{"formula": "H-decorated C_O defect in the near-interface region of a-Al2O3 on bixbyite In2O3(001)", "case": "2.5 Å into the bixbyite In2O3 from interface 1", "xc": "TASK", "remark": "one site in one model; a metastable level in HSE06; the passivant doesn't stay bonded at the defect; includes a wider rearrangement of the stack; an unsure charge correction; its depth differs with its charge; the same calculation in HSE06 missed its lab check", "transition level above valence band of bixbyite In2O3 (+7/+5) [eV]": 2.10}